DFT results

| Formula | Space group | Case | Functional | Remark | Result |
|---|---|---|---|---|---|
| Ca5In | P4/mmm, #123 | Ag substitutional on In, site fraction 1/4 | r2SCAN+rVV10 | - | density of states within about 0.4 eV of the Fermi energy 0.900 states/eV per atom |
| Nb2MoCN2 | P3m1 | - | AM05 | - | density of states within about 0.4 eV of the Fermi energy 0.233 states/eV per atom |
| SrCa2Ga2 | P4/mbm, #127 | - | HSEsol | doubtful | density of states within about 0.4 eV of the Fermi energy 0.510 states/eV per atom |
| dinickel boride | I4/mcm, #140 | Ge substitutional on Ni, site fraction 1/16 | DFT-r2SCAN | - | density of states within about 0.4 eV of the Fermi energy 0.505 states/eV per atom |
| Sr3Al2Si2 | Immm, #71 | Sn substitutional on Si, 25% Sn doping | r2SCAN+D3(BJ) | - | density of states within about 0.4 eV of the Fermi energy 0.292 states/eV per atom |
| Co2PtNi2Al3 | Cmmm, #65 | - | DFT-HSE06 | - | density of states within about 0.4 eV of the Fermi energy 0.372 states/eV per atom |
| SrCaRhAgN | Pmmm, #47 | - | r2SCAN+SOC | - | density of states within about 0.4 eV of the Fermi energy 0.371 states/eV per atom; ΔH_mix relative to Ca2RhAgN (P4/mmm) and Sr2RhAgN (P4/mmm) 16.29 meV/atom |
| Sr2MnO3F | P4/nmm | K substituting for Sr (next to 5 F and 4 O), 12.5% K | MS-B86bl | not the ground state | density of states within about 0.4 eV of the Fermi energy 0.155 states/eV per atom; DOS spin polarization near EF 98.72 %; net spin magnetisation per cell 15 Bohr magnetons; maximum spin magnetic moment on a single atom 3.635 Bohr magnetons |
| Cs2Mo3As3 | P-6m2, #187 | - | DFT-PBEsol | - | density of states within about 0.4 eV of the Fermi energy 0.561 states/eV per atom |
| SbP5 | P21/m | - | PBEsol+D3(BJ) | - | density of states within about 0.4 eV of the Fermi energy 0.132 states/eV per atom |
| L10 VIr | P4/mmm | - | HSE03 | doubtful: the cell's symmetry or starting geometry may have kept it from a lower structure | density of states within about 0.4 eV of the Fermi energy 0.836 states/eV per atom |
| Mg15Co | P-6m2, #187 | - | DFT-PBEsol | - | density of states within about 0.4 eV of the Fermi energy 0.525 states/eV per atom; DOS spin polarization near EF -25.77 %; maximum spin magnetic moment on a single atom 1.028 Bohr magnetons |
| Co3Sn2S2 | R-3m | neutral S vacancy, 28-atom cell | MS2 | - | density of states within about 0.4 eV of the Fermi energy 0.357 states/eV per atom; DOS spin polarization near EF 21.31 %; net spin magnetisation per cell 7.661 Bohr magnetons; maximum spin magnetic moment on a single atom 1.424 Bohr magnetons |
| PtTe | R-3m, #166 | - | DFT-r2SCAN | - | density of states within about 0.4 eV of the Fermi energy 0.431 states/eV per atom |
| ZrNiCu4 | F-43m, #216 | - | DFT-r2SCAN | - | density of states within about 0.4 eV of the Fermi energy 0.466 states/eV per atom |
| SrGaSi | I41md, #109 | - | DFT-PBEsol | - | density of states within about 0.4 eV of the Fermi energy 0.429 states/eV per atom |